DFT results

r2SCAN+U gives orthorhombic Ag2PuO4 [Cmmm, #65] a calculated band gap Eg of 0.90 eV.